At the PET-OMat-S (machine-learned potential) level, the (100) surface of Pt2GeSi in Pmn21 (3.7 Å film) shows a γ_surf of 0.83 J/m2.

At the PBEsol level, an O(H) center in cubic titanium dihydride (substituted fraction x = 1/16) shows a substitution energy E_sub of -3.27 eV.